Computed values

calcium hydride (CaH2) [P42/mnm] was studied in r²SCAN+D3(BJ), where its median optical transition energy equals 7.098 eV and its energy difference ΔE with respect to the P63/mmc phase equals 86.57 meV per atom.